When Cu deposited on ZnTe(110) is calculated with r2SCAN, the interfacial energy per unit area (γ_int) is 1.07 J/m². When Fm-3m Rh(111) on P-31m SrSb2O6(11-20) is calculated with r2SCAN+rVV10 with HSE06 band edges (remark: this method failed a lab check: a barrier's change between two metals on one substrate), the n-type Schottky barrier height is 1.62 eV and the p-type Schottky barrier height is 3.23 eV. We ran r2SCAN+rVV10 with HSE06 band edges on P-4m2 InGaSb2(100) [zincblende (110)] on I4/mmm Sr4P2O(001) and found that its ΔEv (InGaSb2 relative to Sr4P2O) is 0.992 eV and its ΔEc (InGaSb2 relative to Sr4P2O) is -0.801 eV. When cubic La2O3(110) on top of cubic SrZrO3(110) is calculated with r2SCAN+rVV10 with HSE06 band edges, the ΔEv (La2O3 relative to SrZrO3) is 0.355 eV and the ΔEc (La2O3 relative to SrZrO3) is 0.416 eV. When the a-Hf2Y2O7–4H-SiC interface is calculated with r2SCAN (remark: a learned potential made the glass), the insulator density is 7.04 g cm⁻³ and the ε∞ of the gate dielectric is 3.93. We ran r2SCAN with HSE06 band edges on Al3Ti/a-Al2O3 (remark: a learned potential made the glass; doubtful) and found that its p-type Schottky barrier height is 4.58 eV. We ran r2SCAN+rVV10 on tetragonal ZnGeAs2(101) on a cubic InP(110) substrate and found that its work per unit area to separate the interface into two free surfaces is 0.891 J/m², its shortest interatomic distance across the interface is 2.26 Å and its interface dipole (ID) is -0.0755 eV. We ran HSE06+SOC on an InGaSb (In fraction 0.625)/InSb heterostructure, strained to In0.625Ga0.375Sb (001) and found that its ΔEc (InSb relative to In0.625Ga0.375Sb) is 0.0769 eV, its ΔEv (In0.625Ga0.375Sb relative to InSb) is -0.0905 eV, its computed energy gap of In0.625Ga0.375Sb is 0.127 eV and its computed energy gap of InSb is 0.113 eV.